ZrNb5 (Cmmm)
functional: r2SCAN
⟨V_Bader⟩(Zr): 16.4 Å3
⟨V_Bader⟩(Nb): 19.3 Å3